Computed values

Re2Mo2LaSi2 (Cmmm, no. 65) | DFT-r2SCAN | crystal density 9.98 g cm⁻³ | energy relative to competing phases 73 meV atom⁻¹ | energy of cohesion 6.03 eV per atom | total DOS at the Fermi energy 0.43 per eV per atom